First-principles data

## gaseous Zr(NMe2)3(O2CH)⁺, doublet, cation of: tris(dimethylamido)(formato)zirconium
ωB97X-D3(BJ) results
highest Hirshfeld spin population on one dimethylamido ligand: 0.93
Hirshfeld spin population on the formato ligand: 0.00